First-principles data

According to r²SCAN on HSE06 geometries, the point defect Ir_{Hf} in baddeleyite-type hafnium dioxide (charge 0, spin 1/2, about C1 symmetry, nucleus: O with 1 Ir at 1.94 Å and 2 Hf at 2.06 to 2.16 Å, 1.94 Å from the atom with the most spin) (remark: in a test radical the isotropic part was over 25% off the all-electron value) has an isotropic ¹⁷O hyperfine constant A_iso of -12.0 MHz and a ¹⁷O dipolar hyperfine coupling T (A∥ = a_iso + 2T) of -13.9 MHz. According to HSE06 on r²SCAN geometries, an In atom (bonded to 6 O at 2.11 to 2.40 Å) in amorphous indium zinc oxide with an atomic In:Zn ratio of 1:2 (pristine, quenched model 4) (remark: such values missed their lab check, which had only other elements; a learned potential made the glass) has a quadrupole coupling constant C_Q of ¹¹⁵In of -200 MHz. At the harmonic transition-state theory on optB88-vdW//rev-vdW-DF2 level, the reaction Pt(CH3C(O)CHC(CH2)O)(acac)* → Pt(acac)* + CH3C(O)CHC(CH2)O* on Si-terminated PtSi(011) (axes b < a < c) (acac: acetylacetonate) (remark: the same calculation in rev-vdW-DF2 missed its lab check on barriers) shows a lg(k_fwd/s⁻¹) at 200 °C of 9.5, a lg(k_fwd/s⁻¹) at 300 °C of 10.2, a lg(k_fwd/s⁻¹) at 400 °C of 10.6 and a log10(k_rev/s⁻¹) at 300 °C, per site at unit coverages of 1.3. At the r2SCAN level, an O atom (bonded to 4 Zn; 3.09 Å from the defect) at an O vacancy (charge 0; the missing O was bonded to 1 Ga and 2 Zn; nearest metals Zn at 1.3 Å, Ga at 1.6 Å, Zn at 1.7 Å, Zn at 3.4 Å and Ga at 3.5 Å) in amorphous gallium zinc oxide with an atomic Ga:Zn ratio of 1:2 (remark: not checked against measurements; a learned potential made the glass; with the core hole its sign may differ) shows an initial-state O 1s core-level shift (CLS) from the mean O binding energy in the defect-free film of -0.44 eV and an O 1s binding energy shift in the initial-state approximation, relative to the same atom without the defect of -0.01 eV. At the r2SCAN level, an O atom (bonded to 2 Ga at 1.81 to 1.85 Å) in amorphous indium gallium oxide with an atomic In:Ga ratio of 3:1 (pristine, quenched model 6) (remark: such values missed their lab check; a learned potential made the glass) shows a C_Q(¹⁷O) of -4.08 MHz and a quadrupolar asymmetry parameter η_Q of 0.82. At the HSE06-D3(BJ) on r²SCAN+rVV10 geometries level, free-standing monolayer h-BN with a four-atom hole (one N and its three neighbours) (68-atom sheet supercell) shows a calculated gap between the filled and empty levels at Γ of 3.55 eV. At the rev-vdW-DF2 level, Bi_1 on clean MgO(100) (remark: the same calculation in r2SCAN+rVV10 missed its lab check on barriers; the search for paths was incomplete; a saddle lies slightly off the traced path; the saddle is unconfirmed; assumes that the spin changes freely along the path) shows an activation energy for adatom hopping along the easiest direction of 0.225 eV. According to r²SCAN on HSE06 geometries, a nearest-neighbor Ga_{Si}–Ti_{Si} pair in 4H-silicon carbide (4H polytype, charge 0, spin 1/2, on the hexagonal site of Si and the quasi-cubic site of Si, about Cs symmetry, nucleus: Ga with 4 C at 1.98 to 2.05 Å, part of the defect, 2.02 Å from the atom with the most spin) (remark: probably depends on the cell's size) has a ⁶⁹Ga quadrupole coupling constant of 18.4 MHz and a ∫(ρ↑ − ρ↓) dV over the atom's Voronoi cell of 0.022 electrons. At the r²SCAN with HSE06 band edges + a polaron self-interaction correction level, the point defect Sc_{Ge} in α-quartz germanium oxide (remark: less sure for a partly filled d or f shell; the host's gap may be too narrow; this method missed its lab check) shows a (0/−1) CTL above the VBM of 2.27 eV and a (0/−1) CTL below the CBM of 3.22 eV. At the r²SCAN-D4/SMD//B3LYP-D4 level, the reaction Si(OH)3(OB(OH)2) + H2O2 → B(OH)3 + Si(OH)3(OOH) in aqueous solution (1 M undissociated species in pure water, implicit solvent only) (remark: checked against only a few measurements) shows a Gibbs free energy change for the reaction at 25 °C of 10.6 kJ mol⁻¹. According to r2SCAN, a nearest-neighbor Ga_{Al}–Y_{Al} pair in alpha-aluminium oxide (R-3c, #167) (in the q = 0 charge state) (remark: such values missed their lab check) has an initial-state O 1s BE shift vs. the perfect crystal (avg. of 3 atoms, 1.6 Å from defect center) of -0.23 eV, a mean O 1s BE shift vs. defect-free bulk in the initial-state approximation (3 atoms 2.9 Å from the defect centre, lower-valued of 2 groups at this distance) of -0.30 eV, an O 1s BE(defective) − BE(pristine), initial state only, 3-atom mean for the higher-valued of 2 kinds of site at 2.9 Å from the defect centre of 0.12 eV and an initial-state O 1s BE shift vs. the perfect crystal (avg. of 2 atoms, 4.6 Å from defect center) of -0.20 eV. At the r2SCAN level, Ta grain-boundary diffusion in fcc Rh along the Σ5 (210)[001] symmetric tilt boundary (remark: this method missed its lab check) shows a diffusion barrier of the Ta_RhV_Rh pair along [001] of 1.22 eV, a diffusion barrier of the Ta_RhV_Rh pair along [1-20] of 1.46 eV, an activation energy for migration of the Ta interstitial or interstitialcy along [001] of 1.25 eV and an activation energy for migration of the Ta interstitial or interstitialcy along [1-20] of 1.63 eV. According to optB88-vdW on rev-vdW-DF2 geometries, an ordered monolayer of the phosphonic acid C6H6F9O3P (R-PO(OH)2 → RPO3H* + H*, R = 1H,1H,2H,2H-perfluorohexyl, H* on a surface anion) on bare monoclinic WO3(001) (3.69 molecules per nm², 2 per cell) (remark: not checked against measurements; protons moved, so the layer isn't quite the equation's product) has a SAM formation energy per molecule vs the unfunctionalized surface and gas-phase precursor (negative if exothermic) of -2.80 eV. According to r²SCAN with half a core hole, an O atom (of a hydroxyl; neighbours In at 2.08 Å (which has 6 O), In at 2.29 Å (6 O), In at 2.51 Å (7 O); H at 0.982 Å; 0.98 Å from the defect) at interstitial H (charge +1; as a hydroxyl; nearest metals Zn at 2.5 Å, In at 2.5 Å, Ga at 2.7 Å, In at 2.7 Å and In at 2.9 Å) in non-crystalline In–Ga–Zn oxide with [In]:[Ga]:[Zn] = 2:1:1 (broadening of 1 eV, energy axis shifted so the ZnO peak matches experiment) (remark: such values missed their lab check; a learned potential made the glass; includes a lasting rearrangement of the glass) has a photon energy at which the O K-edge absorption cross section first reaches 0.25 Mb of 533.21 eV, an absorption-weighted mean photon energy ⟨E⟩ at the O K edge from 528 to 548 eV of 540.01 eV, an O K-edge XAS peak position (1st of 3 peaks) of 534.6 eV, an O K-edge absorption peak energy (2nd of 3 peaks) of 538.7 eV and an O K-edge absorption peak energy (3rd of 3 peaks) of 542.2 eV. According to r²SCAN ΔSCF on r²SCAN+rVV10 geometries, a C atom (in CH3; bonded to 3 H, and to Pt of the surface) of the adsorbed product of the step InMe3 → InMe2* + Me* on clean Pt(111) surface (adsorbed at a surface density of 0.94 × 10¹⁴ per cm²) (remark: its lab check passed, but had no case like this; the program warned about the relaxation's electronic state; the product may have lower forms) has a C 1s core-level binding energy relative to E_F (calibrated against one experimental peak) of 283.01 eV. According to rev-vdW-DF2//r²SCAN+rVV10, the reaction O-Co(C5H5)* + iPrOH → O-Co(OiPr)* + CpH (co-reactant's ligand exchange; following O-H* + CoCp2 → O-Co(C5H5)* + CpH; the grafted Co is bonded to one O and one OH of the surface) on α-cristobalite SiO2(101) terminated by 4.9 non-geminal single silanol groups per nm² (1.63 nm² slab cell) (remark: r2SCAN+rVV10 missed its lab check on barriers; a second program differs on some of this step's energies; the reference surface isn't in its lowest form; the reference surface relaxed to a lower form) has a transition state energy with respect to the isolated reactants of 0.16 eV and an E_b,rev from an intermediate state of 0.72 eV. According to r2SCAN, an O atom (bonded to 3 In and 1 Zn; 2.62 Å from the defect) at interstitial H (charge -1; as H on metal; nearest metals Zn at 1.6 Å, Zn at 1.9 Å, In at 2.0 Å, Zn at 2.2 Å and In at 3.4 Å) in non-crystalline In–Ga–Zn oxide with [In]:[Ga]:[Zn] = 5:1:6 (remark: not checked against measurements; a learned potential made the glass; usually not the lowest form at this charge; without the cell's charged background, about 0.2 eV higher per unit of positive charge; with the core hole its sign may differ) has an initial-state O 1s core-level shift (CLS) from the mean O binding energy in the defect-free film of 0.07 eV and an O 1s binding energy shift in the initial-state approximation, relative to the same atom without the defect of -0.18 eV. According to rev-vdW-DF2, the reaction Mo(C6H6)2(g) + 2 SiH2I2(g) → MoSi2(s) + 6 C2H2(g) + 2 H2(g) + 4 I(g) (remark: this method missed its lab check, putting depositions too far uphill) has a reaction energy without zero-point or thermal corrections of 18.19 eV, a thermodynamic driving force as ΔG of reaction at 200 °C, each gas at 1 bar of 11.59 eV, a thermodynamic driving force as ΔG of reaction at 300 °C, each gas at 1 bar of 10.33 eV and a thermodynamic driving force as ΔG of reaction at 400 °C, each gas at 1 bar of 9.06 eV. According to HSE06 on r²SCAN geometries, an In atom (bonded to 5 O; to 6 O without the defect; 2.53 Å from the defect) at an O vacancy (charge +2; the missing O was bonded to 2 In and 1 Ga; nearest metals Ga at 1.9 Å, In at 2.5 Å, In at 2.8 Å, In at 3.2 Å and In at 3.6 Å) in amorphous indium gallium oxide with an atomic In:Ga ratio of 2:1 (remark: such values missed their lab check, which had only other elements; a learned potential made the glass; includes a lasting rearrangement of the glass) has a quadrupole coupling constant C_Q of ¹¹⁵In of -317 MHz. According to HSE06 ΔSCF on r²SCAN+rVV10 geometries, a Si atom (in C4H12NSi; bonded to 2 H and N, and to Ge of the surface) of the adsorbed product of the step SiH2(NEt2)2 → SiH2(NEt2)* + NEt2* on bare Ge(100), with buckled dimers (p(2×2)) (coverage 0.78 per nm²) (remark: not checked against measurements; the product may have lower forms) has a Si 2p3/2 chemical shift relative to Si bonded to 2 H and 2 N in gaseous bis(diethylamino)silane of -1.24 eV. According to LAK on r²SCAN geometries, an H atom (neighbours In at 1.91 Å (which has 4 O), In at 1.96 Å (5 O); nearest O at 2.62 and 2.71 Å) at an O vacancy holding one H (charge 0; as H on metal; the missing O was bonded to 4 In; nearest metals In at 1.8 Å, In at 2.4 Å, In at 2.7 Å, In at 2.7 Å and Zn at 3.4 Å) in amorphous indium zinc oxide with an atomic In:Zn ratio of 5:1 (remark: a learned potential made the glass; it may ionize in a larger cell; this form is never the stable one in HSE06) has a N_s↑ − N_s↓ in the atom's PAW sphere of 0.016 electrons. According to HSE06 ΔSCF on r²SCAN geometries, a Zn atom (neighbours O at 1.83, 1.95 and 1.95 Å; nearest metal Zn at 2.76 Å; 3.89 Å from the defect) at an O vacancy (charge +2; the missing O was bonded to 2 Ga and 1 Zn; nearest metals Zn at 2.3 Å, Ga at 2.9 Å, Ga at 2.9 Å, Zn at 3.0 Å and Zn at 3.2 Å) in amorphous Ga-Zn oxide (Ga:Zn = 1:5) (remark: not checked against measurements; a learned potential made the glass; includes a lasting rearrangement of the glass; without the cell's charged background, about 0.2 eV higher per unit of positive charge) has a Zn 2p XPS binding energy shift vs. the mean over Zn atoms in the defect-free film of 0.72 eV. According to r2SCAN, V_{Ta}-mediated Sn_{Ta} diffusion in WC-type tantalum mononitride (path: the lowest for long-range travel) (remark: not checked against measurements) has a barrier height for migration of 4.20 eV. According to r²SCAN+rVV10, GaN, layered hexagonal, buckling suppressed by constraint, cation-site dopants Be (12.5%) and Ge (12.5%) (zero external stress, random alloy modelled by one Ga36Be6Ge6N48 SQS) has an effective coordination number around Ga of 3.4, a d_mean(Ga), bond length of 1.919 Å, an effective coordination number around Ge of 3.6, a d_mean(Ge), bond length of 1.870 Å, an effective coordination number around Be of 3.0 and a d_mean(Be), bond length of 1.740 Å. According to r²SCAN+rVV10 + transition-state theory with a kT/h prefactor, a regular Si-Ge bond near the interface of SiO2 on Ge(001) (0.2 Å into the amorphous SiO2 from interface 2, total charge 0, reaction: Si-Ge + HF → Si-F + H-Ge) (remark: one path at one site in one model; an end point may not be fully relaxed; not checked against measurements) has a log10 of the backward rate constant in s⁻¹, including ZPE correction, at 125 °C of -8.4 and a log10 of the backward rate constant in s⁻¹, including ZPE correction, at 400 °C of 0.5. At the binary-encounter-Bethe (BEB) theory on G0W0 levels//ωB97X-D3(BJ) level, gaseous CoBr(CO) (name: bromo(carbonyl)cobalt) (remark: not checked against measurements) shows a total ionization cross section at an incident electron energy of 70 eV of 10.6 Å², a total ionization cross section at an incident electron energy of 100 eV of 10.7 Å², a total ionization cross section at an incident electron energy of 200 eV of 9.16 Å², a total ionization cross section at an incident electron energy of 500 eV of 5.84 Å² and a total ionization cross section at an incident electron energy of 1000 eV of 3.68 Å². At the r2SCAN level, one excess Rh atom in hydrogenated a-SiCN at 21 at.% H (charge: +1, configurational average over supercells) (remark: the glass is a bond-switching model) shows a Rh Bader charge, transition-state configuration of migration of 0.17 e, a M_tot (migration transition state) of 1 Bohr magnetons, a shortest interatomic distance to Rh at the migration transition state of 1.85 Å and an elastic strain energy of the glass network at the migration transition state of 1.06 eV. At the r2SCAN level, a nearest-neighbor Na_{Zn}–S_{O} pair in wurtzite zinc(II) oxide (P63mc, #186) (in the q = +1 charge state) (remark: such values missed their lab check, which had only other elements) shows a Zn 2p initial-state CLS (binding-energy scale, perfect-crystal reference) of one atom at a distance of 3.2 Å from the defect centre of 0.68 eV, an initial-state Zn 2p ΔBE referenced to the defect-free host (1 atom, distance to defect center 3.3 Å, algebraic minimum over 2 nonequivalent sites at that distance) of 0.33 eV, a Zn 2p BE(defective) − BE(pristine), initial state only, 2-atom mean for the higher-valued of 2 kinds of site at 3.3 Å from the defect centre of 0.90 eV, an initial-state Zn 2p ΔBE referenced to the defect-free host (1 atom, distance to defect center 3.4 Å, algebraic minimum over 2 nonequivalent sites at that distance) of 0.21 eV, an initial-state Zn 2p core-level binding energy shift relative to the pristine crystal for an atom 3.4 Å from the defect center (higher value of 2 inequivalent site types at that distance) of 1.41 eV and a Zn 2p initial-state CLS (binding-energy scale, perfect-crystal reference) of one atom at a distance of 3.6 Å from the defect centre of 0.38 eV. At the HSE06 level, a nearest-neighbor Zn_{Ga}–V_{O} pair in beta-gallia (charge 0, spin 1/2, on the O site with 3 Ga at a mean 1.91 Å and the Ga site with 6 O at a mean 2.00 Å, about C1 symmetry, nucleus: O with 4 Ga at 1.88 to 2.07 Å, 1.88 Å from the atom with the most spin) (remark: this charge is never the stable one) shows an integrated p spin density inside the atomic PAW sphere of 0.031 electrons. According to DLPNO-CCSD(T)/CBS//B3LYP-D4 plus ωB97M-V/SMD solvation, OH⁻-induced Si–O bond scission in Si(CH3)F2–OSiH3 (low-k OSG cluster model) in aqueous solution (associative attack at 1 molar etchant, with 3 more water molecules included explicitly) (remark: this method missed its lab check) has a Gibbs free energy of the reactant complex relative to the separated reactants at 25 °C of 39.3 kJ mol⁻¹, a Gibbs free energy of the first transition state (Si-O bond formation and H transfer) relative to the separated reactants at 25 °C of 46.2 kJ mol⁻¹, a Gibbs free energy of the intermediate (adduct) relative to the separated reactants at 25 °C of -24.9 kJ mol⁻¹, a Gibbs free energy of TS2 (Si–O bond cleavage) relative to the separated reactants at 25 °C of 25.0 kJ mol⁻¹ and a Gibbs free energy of the product complex relative to the separated reactants at 25 °C of -15.1 kJ mol⁻¹. At the ωB97X-D3(BJ) level, the gas-phase addition W((CH3)3CN)2(N(CH3)2)2 + HCl → W((CH3)3CNH)((CH3)3CN)(N(CH3)2)2Cl shows an entropy change of the reaction at 298 K and 1 bar of -169.4 J/(mol K) and a ΔZPE_rxn of 21.7 kJ mol⁻¹. At the ωB97X-D3(BJ) level, the gas-phase oxygen transfer Rh(C2H4)2(acac) + N2O → RhO(C2H4)2(acac) + N2 (acac: acetylacetonate) shows an entropy change of the reaction at 298 K and 1 bar of 32.2 J/(mol K) and a ΔZPE_rxn of -12.4 kJ mol⁻¹.